1. diamond cubic Si (Fd-3m), Au on Si's site next to interstitial vanadium (V, which isn't a vacancy), charge -1, spin 3/2, about C3v symmetry, nucleus: Si with 4 Si at 2.32 to 2.36 Å, 4.81 Å from the atom with the most spin, mean of 3 alike: r²SCAN on HSE06 geometries (remark: sensitive to the k-mesh) Voronoi spin population of the atom 0.018 electrons
2. C (Fd-3m), Sb on C's site, charge 0, spin 1/2, about C3v symmetry, nucleus: C with 4 C at 1.52 to 1.57 Å, 2.58 Å from the atom with the most spin, mean of 3 alike: r²SCAN on HSE06 geometries (remark: the cell is far too small for this state) Voronoi spin population of the atom 0.014 electrons
3. 4H-SiC (P63mc), Si on C's site next to interstitial O, 4H polytype, charge -1, spin 1/2, on the hexagonal site of C, about Cs symmetry, nucleus: Si with 1 O at 1.82 Å, 3 C at 1.89 to 1.90 Å and 1 Si at 2.24 Å, 2.24 Å from the atom with the most spin: r²SCAN on HSE06 geometries (remark: this charge is never the stable one) Voronoi spin population of the atom 0.158 electrons
4. wurtzite AlN (P63mc), B on Al's site next to Ga on Al's site, charge +1, spin 1/2, about C1 symmetry, nucleus: Al with 4 N at 1.86 to 1.88 Å, 1.88 Å from the atom with the most spin, the lower in isotropic coupling's size of 2 such: PBEsol on HSE06 geometries Voronoi spin population of the atom 0.002 electrons
5. cubic Y₂O₃, Al_{Y}–Hᵢ center, charge +2, spin 1/2, on the Y site with 6 O at a mean 2.28 Å, about C1 symmetry, nucleus: Al with 4 O at 1.80 to 1.82 Å, part of the defect, 3.09 Å from the atom with the most spin: r²SCAN on HSE06 geometries Voronoi spin population of the atom -0.005 electrons
6. monoclinic HfO₂, Lu_{Hf}–Nb_{Hf} center, charge +1, spin 1/2, about C1 symmetry, nucleus: Hf with 7 O at 2.06 to 2.18 Å, 2.16 Å from the atom with the most spin: hybrid DFT (HSE06) Voronoi spin population of the atom -0.013 electrons, p-projected spin magnetization within the atom's PAW sphere -0.001 electrons, d contribution to the site's PAW-sphere spin magnetisation -0.013 electrons
7. zinc-blende SiGe, Co_{Si} defect, an ordered alloy, charge 0, spin 1/2, about C3v symmetry, nucleus: Si with 4 Ge at 2.39 to 2.41 Å, 3.97 Å from the atom with the most spin, mean of 3 alike: DD-PBE0 on HSE06 geometries (remark: may be spin-contaminated) Voronoi spin population of the atom 0.017 electrons
8. zircon-type ZrSiO₄, V_{Zr} defect, charge -1, spin 1/2, about C1 symmetry, nucleus: Si with 4 O at 1.63 Å, 3.47 Å from the atom with the most spin: r²SCAN on HSE06 geometries (remark: this charge is never the stable one; the state is in doubt) Voronoi spin population of the atom 0.000 electrons
9. monoclinic ZrO₂, Si_{Zr}–Ti_{Zr} center, charge -1, spin 1/2, about C1 symmetry, nucleus: Zr with 7 O at 2.06 to 2.29 Å, 3.34 Å from the atom with the most spin: hybrid DFT (HSE06) Voronoi spin population of the atom 0.003 electrons, integrated s spin density inside the atomic PAW sphere 0.001 electrons, d contribution to the site's PAW-sphere spin magnetisation 0.002 electrons
10. β-Si3N4 (P63/m), Ir on Si's site, charge -2, spin 1/2, about C1 symmetry, nucleus: Si with 4 N at 1.64 to 1.76 Å, 3.12 Å from the atom with the most spin: PBEsol on HSE06 geometries (remark: the ground state is unsure) Voronoi spin population of the atom 0.013 electrons
11. zircon-type HfSiO₄, Sc_{Hf} defect, charge +1, spin 1, about C1 symmetry, nucleus: Si with 4 O at 1.60 to 1.67 Å, 3.28 Å from the atom with the most spin: hybrid DFT (HSE06) (remark: a lower, rearranged state exists) Voronoi spin population of the atom -0.010 electrons, integrated s spin density inside the atomic PAW sphere -0.003 electrons, p-projected spin magnetization within the atom's PAW sphere -0.008 electrons, d contribution to the site's PAW-sphere spin magnetisation -0.001 electrons
12. Ga1 N1, P_{N}–P_{N} center, charge +1, spin 1/2, about Cs symmetry, nucleus: P with 4 Ga at 2.23 to 2.29 Å, part of the defect and with the most spin, mean of 2 alike: DD-PBE0 on HSE06 geometries (remark: this charge is never the stable one) Voronoi spin population of the atom 0.276 electrons
13. monoclinic Ga₂O₃, Os_{Ga} defect, charge +2, spin 3/2, on the Ga site with 6 O at a mean 2.00 Å, about Cs symmetry, nucleus: Ga with 6 O at 1.90 to 2.19 Å, 3.14 Å from the atom with the most spin, mean of 2 alike: hybrid DFT (HSE06) Voronoi spin population of the atom 0.010 electrons, integrated s spin density inside the atomic PAW sphere 0.005 electrons, p-projected spin magnetization within the atom's PAW sphere 0.005 electrons, d contribution to the site's PAW-sphere spin magnetisation 0.002 electrons
14. α-Al2O3 (R-3c), F on O's site next to Zr on Al's site, charge -1, spin 1/2, about C1 symmetry, nucleus: Zr with 5 O at 2.06 to 2.37 Å and 1 F at 2.11 Å, part of the defect and with the most spin: DD-PBE0 on HSE06 geometries Voronoi spin population of the atom 0.596 electrons
15. HfZrO4 (Pc), Sr on Hf's site next to Ti on Hf's site, polar orthorhombic phase, Hf and Zr in alternate (001) planes, charge -1, spin 1/2, about C1 symmetry, nucleus: Sr with 8 O at 2.33 to 3.02 Å, part of the defect, 2.33 Å from the atom with the most spin: r²SCAN on HSE06 geometries (remark: this charge is never the stable one) Voronoi spin population of the atom 0.021 electrons
16. α-quartz SiO2 (P3221), Re on Si's site, charge +2, spin 1/2, about C2 symmetry, nucleus: Re with 4 O at 1.77 Å, part of the defect and with the most spin: hybrid DFT (HSE06) Voronoi spin population of the atom 0.655 electrons, integrated s spin density inside the atomic PAW sphere 0.014 electrons, p-projected spin magnetization within the atom's PAW sphere -0.004 electrons, d contribution to the site's PAW-sphere spin magnetisation 0.653 electrons
17. Ge, Co_{Ge} defect, at the measured lattice, charge -1, spin 1, about C3v symmetry, nucleus: Co with 4 Ge at 2.36 to 2.39 Å, part of the defect and with the most spin: DD-PBE0 on HSE06 geometries (remark: a mean over unlike nuclei or directions; sensitive to the k-mesh) Voronoi spin population of the atom 1.714 electrons
18. hexagonal La₂O₃ (P3̄m1, no. 164), Sr_{La}–Y_{La} center, charge 0, spin 1/2, about C1 symmetry, nucleus: La with 7 O at 2.37 to 2.76 Å, 4.42 Å from the atom with the most spin: DD-PBE0 on HSE06 geometries (remark: a lower, rearranged state exists) Voronoi spin population of the atom 0.001 electrons
19. rutile SnO2 (P42/mnm), Mo on Sn's site, charge 0, spin 1, about C2h symmetry, nucleus: Sn with 6 O at 2.05 to 2.07 Å, 3.72 Å from the atom with the most spin, mean of 2 alike: DD-PBE0 on HSE06 geometries Voronoi spin population of the atom 0.003 electrons